KAuO2 [Pmmm] | DFT (r2SCAN) | r2SCAN gap without the coupling 1.54 eV
monoclinic BiCuMgS3 [P21/m] | DFT (r2SCAN) | r2SCAN gap without the coupling 0.76 eV
monoclinic KAsP2S6 [P21] | DFT (r2SCAN) | r2SCAN gap without the coupling 2.51 eV
triclinic TiPN3 [P-1] | DFT (r2SCAN) | r2SCAN gap without the coupling 0.86 eV